Computed values

Task: estimate the transition-state theory on HSE06-D3(BJ)//r2SCAN+rVV10 with a ωB97M-V cluster correction result for the etch step (*O)2SiF2 + CH3F(g) → (*O)SiF3 + *OCH3 (CH3F breaking the Si-O back bond; once the site has reacted with 1 HF) on single-silanol-terminated (101) surface of α-cristobalite SiO2 with a hydroxyl density of 4.9 nm⁻² (in-plane cell area of 1.63 nm²) (remark: r2SCAN+rVV10 missed its lab check on barriers).
Answer: log10 of the forward rate per vacant site (s⁻¹) from the gas at a reactant partial pressure of 1 Torr and 25 °C -37.3, log10 of the forward rate per vacant site (s⁻¹) from the gas at a reactant partial pressure of 1 Torr and 250 °C -20.5, log10 of the forward rate per vacant site (s⁻¹) from the gas at a reactant partial pressure of 1 Torr and 600 °C -11.3, log10 of the rate constant in s⁻¹ for reaction from the adsorbed state at 25 °C -33.7, log10 of the rate constant in s⁻¹ for reaction from the adsorbed state at 250 °C -14.4 and log10 of the rate constant in s⁻¹ for reaction from the adsorbed state at 600 °C -4.0

Q: What does transition-state theory on RPBE//r2SCAN+rVV10 give for the etch step (*Si)3Si(OH) + HF(g) → (*Si)2SiF(OH) + *SiH (HF breaking the Si-Si back bond) on Si(111) surface with each topmost Si atom bonded to one H atom (in-plane cell area of 1.15 nm²) (remark: r2SCAN+rVV10 missed its lab check on barriers)?
A: The log10 of the forward rate per vacant site (s⁻¹) from the gas at a reactant partial pressure of 1 Torr and 25 °C is -26.4, the log10 of the forward rate per vacant site (s⁻¹) from the gas at a reactant partial pressure of 1 Torr and 250 °C is -13.9, the log10 of the forward rate per vacant site (s⁻¹) from the gas at a reactant partial pressure of 1 Torr and 600 °C is -7.2, the log10 of the rate constant in s⁻¹ for reaction from the adsorbed state at 25 °C is -20.3 and the log10 of the rate constant in s⁻¹ for reaction from the adsorbed state at 250 °C is -6.6.

Q: What does transition-state theory on r2SCAN+rVV10 give for the reaction SiH3CH3(g) → SiH2CH3* + H* (dissociative adsorption) at the two atoms of one dimer (bare Si and bare Si) on clean Si(001)-2×1, with one Ge atom in the nearest like top site that isn't bonded to the site (2.36 nm² cell) (remark: this method missed its lab check on barriers)?
A: The log10 of the rate in s⁻¹ per unoccupied site for gas-phase reactant at 1 Torr crossing the barrier at 400 °C is 3.7, the log10 of the rate in s⁻¹ per unoccupied site for gas-phase reactant at 1 Torr crossing the barrier at 600 °C is 3.3, the log10 of the rate in s⁻¹ per unoccupied site for gas-phase reactant at 1 Torr crossing the barrier at 800 °C is 3.1, the log10 of the rate in s⁻¹ per unoccupied site for gas-phase reactant at 1 Torr crossing the barrier at 1000 °C is 3.0, the log10 of the rate constant in s⁻¹ from the adsorbed state at 400 °C is 9.8 and the log10 of the rate constant in s⁻¹ from the adsorbed state at 600 °C is 10.4.

Task: estimate the transition-state theory on RPBE//r2SCAN+rVV10 result for the etch step (*Ge)GeHCl2 + HF(g) → *GeH + GeHCl2F(g) (HF breaking the last Ge-Ge back bond) on Ge(111), with one H on each top Ge atom (1.25 nm² cell) (remark: r2SCAN+rVV10 missed its lab check on barriers).
Answer: log10 of the forward rate per vacant site (s⁻¹) from the gas at a reactant partial pressure of 1 Torr and 25 °C -28.2, log10 of the forward rate per vacant site (s⁻¹) from the gas at a reactant partial pressure of 1 Torr and 250 °C -14.9 and log10 of the forward rate per vacant site (s⁻¹) from the gas at a reactant partial pressure of 1 Torr and 600 °C -7.7